Computed values

the gas-phase dissociative electron attachment e⁻ + Mo(CO)2(PH3) → Mo(CO)(PH3)⁻ (rearranged) + CO
functional: B2GP-PLYP-D3(BJ)//ωB97X-D3(BJ)
remark: not checked against measurements
thermochemical threshold energy at 0 K: 0.56 eV

gaseous CF3C≡CH, name: 3,3,3-trifluoropropyne
functional: CCSD(T)//ωB97X-D3(BJ)
remark: the ion is at best metastable
adiabatic electron affinity: -0.16 eV

GaAs (gallium arsenide), substitutional Ba on the Ga site
functional: r²SCAN
Bader charge of the Ba atom (defect charge +1): 1.27 e
Bader charge of the Ba atom (defect charge 0): 1.25 e
Bader charge of the Ba atom (defect charge -1): 1.24 e

a-In–Ga–Zn–O with cation ratio In:Ga:Zn = 5:1:6, O atom (bonded to 2 In and 2 Zn; 3.09 Å from the defect) at an O vacancy (charge 0; the missing O was bonded to 2 In and 2 Zn; nearest metals Zn at 2.1 Å, In at 2.3 Å, Zn at 2.3 Å, In at 2.5 Å and Zn at 2.9 Å)
functional: HSE06 on r²SCAN geometries
remark: such values missed their lab check; a learned potential made the glass; it may ionize in a larger cell
quadrupole coupling C_Q of ¹⁷O: -3.38 MHz

polar orthorhombic (Pca21) Hf0.5Zr0.5O2 with Dy on 12.5% of the cation sites and compensating vacancies on 3.12% of the O sites, stress-free, one quasi-random Hf14Zr14Dy4O62 cell, single domain, axis 1 the long one and 3 along the polarization as counted from fluorite
functional: r²SCAN
remark: not checked against measurements
piezoelectric constant e31: -0.28 C/m²
piezoelectric constant e32: -1.10 C/m²
piezoelectric constant e15: 0.16 C/m²
piezoelectric constant e24: 0.71 C/m²

amorphous In-Ga-O with In:Ga = 2:1, O atom (of a hydroxyl; neighbours Ga at 1.98 Å (which has 3 O), In at 2.28 Å (5 O), In at 2.30 Å (6 O); H at 1.009 Å; 1.01 Å from the defect) at interstitial H (charge -1; as a hydroxyl; nearest metals Ga at 2.4 Å, In at 2.7 Å, In at 2.8 Å, In at 2.8 Å and In at 3.2 Å)
functional: HSE06 on r²SCAN geometries
remark: such values missed their lab check; a learned potential made the glass; it may ionize in a larger cell; metals trap two of the electrons, and in HSE06 such forms are almost never as stable as charge +1; the sign means little, as η is near 1
quadrupole coupling C_Q of ¹⁷O: 4.21 MHz
field-gradient asymmetry η: 0.80

one Pt atom on free-standing monolayer h-BN with a four-atom hole (one N and its three neighbours) whose 6 rim atoms are replaced by O, at the transition state for passing through
functional: r²SCAN+rVV10
deformation energy of the sheet: 0.03 eV

YCu2Ge2 [I4/mmm], r2SCAN structure
functional: r²SCAN + Boltzmann transport with a constant mean free path
remark: this method missed its lab check
apparent carrier density from the size of the mean Hall coefficient at 295 K: 1.81 ×10²² cm⁻³
Hall mobility at 295 K per nm of mean free path: 1.93 cm²/(V s)

clean InP(110) surface after uptake of 10.9 Cl atoms/nm², 1.47 nm² cell
functional: HSE06//r²SCAN+rVV10
remark: a rebuilt layer, which a real surface needn't reach; r2SCAN+rVV10 missed its lab check on level shifts
shift of the vacuum level from the unmodified surface (against the potential deep in the slab): 0.59 eV

aqueous conversion of [Sr(NH3)(H2O)8]²⁺ (tricapped trigonal prismatic, singlet) to [Sr(NH3)(H2O)6]²⁺ (capped trigonal prismatic, singlet), balanced by liquid water
functional: r²SCAN-D4/SMD//B3LYP-D4 with no outer waters
remark: not checked against measurements
standard Gibbs energy change at 25 °C: -1.2 kJ/mol

gas-phase reaction Al(CH3)2Cp → Al(CH3) + cyclo[CH(CH3)CHCHCHCH]
functional: r²SCAN-D4//PBE0-D3(BJ)
remark: not checked against measurements
reaction enthalpy at 298 K: 256.9 kJ/mol

elementary step AlCl2I* → AlClI* + Cl* at the Al/Ni-terminated (110) surface of NiAl
functional: harmonic transition-state theory on r²SCAN+rVV10//rev-vdW-DF2
remark: the same calculation in rev-vdW-DF2 missed its lab check on barriers
log10 of the backward rate constant in s⁻¹ (300 °C, per site at unit coverages): 9.8
log10 of the reaction probability per collision from the gas (300 °C): 0.0